Simulation summary

4H-SiC, complex of silicon-site arsenic and the silicon vacancy (As_Si–V_Si), on the hexagonal site of Si and the quasi-cubic site of Si, net spin 3 μB at charge 0 and 2 μB at charge -1, in a metastable form at charge -1
functional: DFT-HSE06
remark: the same atoms are lower as another defect; the spin is unsure
mass-weighted displacement ΔQ between the charge states (0/-1): 0.81 amu^½ Å
largest displacement of an atom between the charge states (0/-1): 0.08 Å